DFT results

compound; space group; case; functional; remark; result
BSe; R-3m; -; r²SCAN+rVV10; -; average volume per atom 16 A^3/atom
Ni2Fe3; Immm; -; MACE-MPA-0 (machine-learned potential); -; average volume per atom 12 A^3/atom
MgCdHgS3; Imm2; -; r²SCAN; -; m_e* 0.17 m_0
CaSrSTe; R3m; -; optPBE-vdW; -; hole conductivity effective mass (directional harmonic mean) 0.433 m_0
HgBiOTe; Cmme; at 1.5 GPa; optB86b-vdW; -; DOS within ~0.2 eV of E_F 0.626 states/eV per atom
Ag2ZnSiO4; Pc; -3% biaxial strain in the (001) plane; HSE06; without LO-TO splitting; highest-frequency Γ mode without LO–TO splitting 949 cm^-1
TaPt2SSe5; P3m1; at 3 GPa; rVV10; -; DOS within ~0.2 eV of E_F 0.330 states/eV per atom
VWCN; Pmn2_1; -; HSE06; doubtful: it includes the strain energy of another functional's geometry; formation enthalpy -0.7 eV per atom